{"formula": "amorphous InGaZnO4 of low density (4.75 g/cm³)", "case": "Ga atom (bonded to 4 O; 3.68 Å from the defect) at an O vacancy (charge +2; the missing O was bonded to 3 In; nearest metals In at 2.2 Å, In at 2.3 Å, In at 2.6 Å, Ga at 3.3 Å and Zn at 3.7 Å)", "xc": "HSE06 on r2SCAN geometries", "remark": "such values missed their lab check; a learned potential made the glass; includes a lasting rearrangement of the glass", "C_Q(⁷¹Ga) [MHz]": 13.2}